Simulation summary

Task: estimate the r2SCAN meta-GGA result for Ag4Sr3Zn4 (Immm, #71).
Answer: magnetic moment 0.00 μ_B/atom

Task: estimate the r2SCAN meta-GGA result for CaMgP2Sr (Cmc2_1, #36).
Answer: elastic shear modulus 33 GPa and Young modulus 82 GPa

Q: What does r2SCAN meta-GGA give for Zr3Al2N (P4132) (remark: the magnetic order is undecided)?
A: The magnetic moment is 0.09 μ_B/atom.

Task: estimate the r2SCAN meta-GGA result for A15 Cr3Si.
Answer: mass per unit volume 6.67 g/cm^3, energy above the convex hull of competing phases -17 meV atom⁻¹, atomization energy per atom 3.94 eV/atom and D(E_F) 0.58 per eV per atom
As measured, it has a density of 6430 kg/m³ (A15).

Q: What does HSE06 hybrid DFT give for InO9V3 (C2/c, #15)?
A: The theoretical bandgap is 4.20 eV.

Q: What does HSE06 hybrid DFT give for DyZnPO (R-3m) (remark: 4f levels left out)?
A: The theoretical bandgap is 1.97 eV.

Task: estimate the r2SCAN meta-GGA result for CaLi2O2 (P-3m1, #164).
Answer: bulk elastic modulus 99 GPa

Q: What does r2SCAN meta-GGA give for C2GeTa3 (10-11) (P6_3/mmc, #194)?
A: The E_surf is 1.91 J/m^2.